First-principles data

1. monoclinic Au4N3Br2Cl in #5, uniaxial [100] strain of -3%: DFT-r2SCAN d_max from N to its first coordination shell 2.080 Å, mean lateral strain ε_lat 1.031 %
2. TaNb2CN2 in C2, +2.4% biaxial strain in the (100) plane: DFT (LDA) d_max from N to its first coordination shell 2.282 Å, strain along the (100) plane normal -1.558 %
3. orthorhombic Ti2N2O in #36: DFT-r2SCAN d_max from N to its first coordination shell 1.921 Å
4. Y2ScIn3N6 in C2, +0.8% uniaxial strain along [001]: DFT-r2SCAN d_max from N to its first coordination shell 2.473 Å, mean lateral strain ε_lat -0.179 %